Computed values

Q: What does r2SCAN ΔSCF on r2SCAN+rVV10 geometries give for a C atom (bonded to H and 2 N; C-N 1.33 to 1.35 Å) of intact adsorbed 1,2,4-triazole on amorphous HfO2 bearing 6.7 OH groups per square nanometer (coverage 0.84 × 10¹⁴ cm⁻²) (remark: not checked against measurements; one small patch, and a learned potential made the glass)?
A: The initial-state part of the C 1s shift (relative to C bonded to H and 2 N in gaseous triazole, 1.32 and 1.36 Å from its heavy neighbours) is 0.63 eV.

Q: What does rev-vdW-DF2 give for the reaction C2* → 2 C* on Si-terminated PtSi(011) (axes b < a < c) (remark: the surface itself rearranges)?
A: The C-C distance in the transition state (breaking bond) is 2.06 Å, the magnitude of the transition state's imaginary frequency (rigid slab) is 211 cm-1, the net Bader charge on the adsorbate in the transition state is -2.89 e and the zero-point correction to the forward barrier is -0.06 eV.

Task: estimate the PW6B95-D3(BJ)//ωB97X-D3(BJ) result for the product-side complex in the gas-phase protolytic ligand exchange RhCl(PF3)2 + HI → RhI(PF3)2 + HCl (singlet state) (remark: not checked against measurements).
Answer: enthalpy at 298 K relative to the separated reactants -103.7 kJ/mol

Task: estimate the rev-vdW-DF2 result for TiHI3* dissociation to TiI3* + H* on the (110) face of the γ phase of TiAl, Al-terminated (remark: this method missed its lab check).
Answer: activation barrier from the adsorbed reactant 0.30 eV

Task: estimate the optB88-vdW//PBE0-D3(BJ) result for the gas-phase reaction SiHBr3 → SiBr2 + HBr (remark: the same calculation in ωB97M-V missed its lab check on main-group barriers).
Answer: activation enthalpy at 298 K (one step) 208.3 kJ/mol

Q: What does ωB97M-V//ωB97X-D3(BJ) give for the gas-phase dissociation Ta(NtBu)Br3⁻ → TaBr3 + NtBu⁻ (remark: not checked against measurements; a ground state's spin is unsure)?
A: The dissociation energy at 0 K is 7.47 eV.

Q: What does r2SCAN ΔSCF on r2SCAN+rVV10 geometries give for a Mo atom (in ClMoO2; bonded to 2 O and Cl, and to Cu of the surface) of reacted MoO2Cl2 (split into ClMoO2 (on Cu) and Cl (on Cu)) on clean Cu(100) (coverage 0.99 × 10¹⁴ cm⁻²) (remark: not checked against measurements; other products may be lower; less sure for a transition metal in a compound)?
A: The core-level Mo 3d5/2 binding-energy shift (relative to Mo bonded to 2 O and 2 Cl in gaseous MoO2Cl2, after adding the adsorbate-free surface's work function) is -5.68 eV, the initial-state part of the Mo 3d5/2 shift (relative to Mo bonded to 2 O and 2 Cl in gaseous MoO2Cl2, after adding the adsorbate-free surface's work function) is -1.58 eV and the final-state (screening) part of the Mo 3d5/2 shift (relative to Mo bonded to 2 O and 2 Cl in gaseous MoO2Cl2, after adding the adsorbate-free surface's work function) is -4.10 eV.

Task: estimate the r2SCAN+rVV10 result for SiMe3(OMe) adsorbed on bare Rh(111) (non-dissociative adsorption, θ = 1.01 nm⁻²).
Answer: net Bader charge on the adsorbate 0.01 e and work function change on adsorption -1.28 eV

Task: estimate the r2SCAN+rVV10 result for a surface Y atom (bonded to 5 O, and to N of the adsorbate; 1.1 Å below the adsorbate-free surface's top heavy atom) beside the adsorbed product of the step OH* + aniline → NHPh* + H2O on hydroxylated bixbyite Y2O3(111) surface with 3.1 bridging OH groups per nm² (coverage 0.52 × 10¹⁴ cm⁻²) (remark: the product may have lower forms).
Answer: shortest bond length Y-O 2.18 Å, longest bond length Y-O 2.46 Å and bond length Y-N (to the adsorbate) 2.46 Å

Task: estimate the rev-vdW-DF2 result for atomic Si adsorbed on Si-terminated tetragonal MoSi2(112) precovered with 16.9 Si per nm² (1.24 nm² cell) (remark: the surface itself rearranges; the layer rearranges into a lower form than its reference).
Answer: shortest bond from adsorbate Si to surface Si 2.38 Å

Task: estimate the HSE06 on r2SCAN+rVV10 geometries result for a free-standing Hf0.5Zr0.5O2 slab (parent phase: monoclinic P21/c, orientation: (-101), cation layers: 8) (Hf/Zr on alternate atomic planes, both surfaces substituted, each with 1 × (3 O → 2 N) per 35 Å² cell) (remark: not checked against measurements; the k-mesh can miss a band edge).
Answer: electron affinity (from the bulk band edge, mean of both faces) 2.31 eV

Q: What does scalar-relativistic PBE0 give for an isolated neutral Se–Kr atom pair (state: lowest found, energy reference: free atoms) (remark: not checked against measurements)?
A: The interaction energy (0.7 Å apart) is 617.0 eV, the interaction energy (0.8 Å apart) is 371.6 eV, the interaction energy (0.9 Å apart) is 237.4 eV, the interaction energy (1 Å apart) is 157.2 eV, the interaction energy (1.1 Å apart) is 105.5 eV and the interaction energy (1.2 Å apart) is 70.86 eV.

Q: What does DFT (r2SCAN) give for monoclinic P21/c HfO2 with 3.12% cation-site Mg doping and 1.56% of O sites vacant for charge compensation (in-plane cell vectors of the polar phase's (001) plane scaled by +3% biaxial strain, own orientation of lowest energy, one special quasi-random Hf31MgO63 cell) (remark: not checked against measurements)?
A: The shortest edge of the pseudocubic cell is 5.091 Å, the middle edge of the pseudocubic cell is 5.178 Å and the longest edge of the pseudocubic cell is 5.396 Å.

Q: What does r2SCAN ΔSCF on HSE06 geometries give for a Hf atom (bonded to 5 O at 1.96 to 2.31 Å and 1 Hf at 3.63 Å; 2.1 Å from the defect's centre; 0.9 Å into the amorphous HfO2 from the interface) at an O vacancy (charge 0; 2.7 Å into the amorphous HfO2 from the interface) in a stack of a-HfO2 on a-SiO2 (remark: atoms' shifts narrowly missed their lab check; one small model of the interface; the frozen core made Hf's shifts 21% too large in test molecules)?
A: The core-level Hf 4f binding-energy shift (relative to the mean line inside the amorphous HfO2 without the defect) is -0.79 eV.

Task: estimate the ωB97M-V//r2SCAN+rVV10 result for HfCl4 on Si(111) whose top Si atoms each carry one CH3 (non-dissociative adsorption, θ = 0.87 nm⁻²) (remark: not checked against measurements).
Answer: adsorption energy (negative if bound) -0.44 eV

Q: What does RPBE give for AlNb2C MAX phase (remark: not checked against measurements)?
A: The ballistic conductance per area (across the (0001) plane) is 0.282 ×10¹⁵ S/m², the ballistic conductance per area (across the (10-10) plane) is 0.646 ×10¹⁵ S/m², the ballistic conductance per area (across the (11-20) plane) is 0.649 ×10¹⁵ S/m², the ballistic conductance per area (across the (10-11) plane) is 0.639 ×10¹⁵ S/m² and the ballistic conductance per area (mean over all planes) is 0.552 ×10¹⁵ S/m².

Q: What does a collision-limit estimate on ωB97M(2)//PBE0-D3(BJ) give for the gas-phase reaction AsF3 → AsF2 + F (remark: not checked against measurements)?
A: The log10 of an upper bound on the high-pressure rate constant in s⁻¹ (200 °C) is -36.0, the log10 of an upper bound on the high-pressure rate constant in s⁻¹ (300 °C) is -26.7 and the log10 of an upper bound on the high-pressure rate constant in s⁻¹ (400 °C) is -20.2.

Q: What does r2SCAN on r2SCAN+rVV10 geometries give for a free-standing (001)-cut slab of Pbca TiO2 (brookite) containing 6 layers of metal atoms (Miller indices referred to a 9.2 × 5.4 × 5.1 Å cell, NH substituted for O, 2 per 50 Å² surface cell on each side) (remark: not checked against measurements; these methods wrongly put other TiO2 phases below rutile)?
A: The energy relative to the bulk rutile (P42/mnm) phase and free NH3 and H2O at 0 K is 437.5 meV per cation and the energy of the crystal that it was cut from relative to the bulk rutile (P42/mnm) phase is -28.7 meV per cation.

Q: What does rev-vdW-DF2//r2SCAN+rVV10 give for the reaction AlBr2* + F* + SiBr4(g) → AlBr3* + SiFBr3(g) at a top Al atom (originally bonded to 3 F and 3 O) on (0001) surface of fluorinated α-Al2O3, 10.2 F atoms/nm² (surface: rebuilt, cell area: 1.37 nm²) (remark: not checked against measurements; a state may be metastable; the starting site has a lower form; the surface has many rebuilt forms, and lower ones may exist)?
A: The reaction energy of the ligand's uptake is -0.04 eV.

Task: estimate the DFT (r2SCAN) result for an O atom (bonded to 2 In and 2 Zn; 2.63 Å from the defect) at an O vacancy (charge +2; the missing O was bonded to 4 In; nearest metals In at 2.2 Å, In at 2.5 Å, In at 2.6 Å, In at 2.6 Å and Zn at 2.9 Å) in a-In-Zn-O (cation ratio In:Zn = 1:3) (remark: such values missed their lab check; a learned potential made the glass).
Answer: quadrupole coupling C_Q of ¹⁷O 3.95 MHz and field-gradient asymmetry η 0.69

Q: What does rev-vdW-DF2 give for the elementary step CH2CNCH* + O* → CHCNCH* + OH* on Ir(111) (remark: not checked against measurements)?
A: The reaction energy (each species adsorbed separately) is 0.03 eV.

Q: What does DFT (r2SCAN) give for an In atom (neighbours O at 2.04, 2.08, 2.10, 2.18 and 2.19 Å; nearest metal Ga at 2.99 Å; 4.67 Å from the defect) at an O vacancy holding one H (charge 0; as H on metal; the missing O was bonded to 1 In and 2 Ga; nearest metals Ga at 1.8 Å, Ga at 2.0 Å, In at 2.1 Å, Ga at 3.6 Å and Ga at 3.6 Å) in a-In-Ga-O (cation ratio In:Ga = 1:5) (remark: not checked against measurements; a learned potential made the glass; it may ionize in a larger cell; this method's Ga and In couplings were 30 to 70% too small in two measured radicals; the isotropic part lacks core polarization; this form is never the stable one in HSE06)?
A: The isotropic ¹¹⁵In hyperfine coupling is 213 MHz, the principal ¹¹⁵In hyperfine value (smallest in size) is 212 MHz, the principal ¹¹⁵In hyperfine value (middle in size) is 213 MHz and the principal ¹¹⁵In hyperfine value (largest in size) is 214 MHz.

Q: What does hybrid DFT (HSE06) give for a Ti-on-Ga substitution in wurtzite gallium nitride (No. 186) (most stable configuration of each charge state) (remark: not checked against measurements)?
A: The change in formation energy at a hydrostatic volume change of -1.5% (charge +1, Fermi level at the valence band top) is 32 meV, the change in formation energy at a hydrostatic volume change of +1.5% (charge +1, Fermi level at the valence band top) is -30 meV, the change in formation energy at -2% biaxial strain in the (001) plane (charge +1, Fermi level at the valence band top) is 156 meV, the change in formation energy at +2% biaxial strain in the (001) plane (charge +1, Fermi level at the valence band top) is -28 meV, the change in formation energy at -1% strain under uniaxial stress along [100] in the most favourable orientation (charge +1, Fermi level at the valence band top) is 63 meV and the change in formation energy at +1% strain under uniaxial stress along [100] in the most favourable orientation (charge +1, Fermi level at the valence band top) is 8 meV.

Q: What does DFT (r2SCAN) give for a free-standing 0.71 nm thick (100) film of CoSi2 (Fm-3m) (5 atomic layers, both faces Si-terminated, with 7.1 Cl atoms/nm² adsorbed in an ordered layer on the top face) (remark: this method missed its lab check on elements' work functions)?
A: The work function (mean of the top and bottom faces) is 5.18 eV.